First-principles data

1. gas-phase reaction SbMeCl2 → SbCl2 + Me: a collision-limit estimate on ωB97M-V//PBE0-D3(BJ) (remark: not checked against measurements) maximum possible log10 k∞ at 200 °C, k∞ in s⁻¹ -9.3, maximum possible log10 k∞ at 300 °C, k∞ in s⁻¹ -4.6, maximum possible log10 k∞ at 400 °C, k∞ in s⁻¹ -1.3
2. alpha-quartz silicon dioxide, Sn–Mg complex (Sn<sub>Si</sub>–Mg<sub>Si</sub>), net magnetization 0 μB (q = 0), 1 μB (q = -1): DD-r2SCAN (remark: it has rearranged away from the named sites; a lower electronic state was found; one vibration describes it poorly; such values missed their lab check) dimensionless Huang–Rhys coupling constant S for the defect relaxing in charge state 0 from its charge -1 geometry 110, effective phonon energy ħΩ in charge state 0, along the 0/-1 configuration coordinate 43 meV, dimensionless Huang–Rhys coupling constant S for the defect relaxing in charge state -1 from its charge 0 geometry 230, effective phonon energy ħΩ in charge state -1, along the 0/-1 configuration coordinate 19 meV